Computed values

PBE gives Nb2PAsS6 (Cm) (remark: doubtful: it includes the strain energy of another functional's geometry) a formation enthalpy of -0.48 eV per atom.

PBEsol predicts that SnGeSi12 (R3m) has a formation enthalpy of 0.05 eV per atom.

LDA predicts that In2NAs (P3m1) has a formation enthalpy of 0.04 eV per atom.

PBEsol+D3(BJ) gives In4SbAs3 (P-43m) a formation enthalpy of -0.07 eV per atom.

LDA gives LaLuAl2O6 (I-42m) a formation enthalpy of -3.63 eV per atom.

PBE predicts that IrNiGeSi (Pmc2_1) (remark: doubtful: it includes the strain energy of another functional's geometry) has a formation enthalpy of -0.40 eV per atom.

LDA predicts that NiIrCl6 (C2) (remark: doubtful: it includes the strain energy of another functional's geometry) has a formation enthalpy of -0.74 eV per atom.

r2SCAN gives RuNiSi4 (R-3m) a formation enthalpy of -0.33 eV per atom.

r2SCAN gives Ca3LaPb8 (P-4m2) a formation enthalpy of -0.35 eV per atom.

MACE-MPA-0 (machine-learned potential) predicts that Ni2PtCuAl2 (P-4m2) has a formation enthalpy of -0.21 eV per atom.

PBE predicts that AuMnV2O7 (C2) has a formation enthalpy of -1.80 eV per atom.

MACE-MPA-0 (machine-learned potential) gives RuCoNi (I4mm) a formation enthalpy of 0.14 eV per atom.

PBEsol predicts that NbVN2 (Pmm2) has a formation enthalpy of -1.32 eV per atom.

RPBE gives elpasolite Cs2LiLaCl6 (Fm-3m) a formation enthalpy of -2.39 eV per atom.

PBE gives Ba2AgAuBi2 (P-6m2) (remark: doubtful: it includes the strain energy of another functional's geometry) a formation enthalpy of -0.70 eV per atom.

PET-OMat-S (machine-learned potential) gives RbCuAlN2 (P-4m2) a formation enthalpy of -0.17 eV per atom.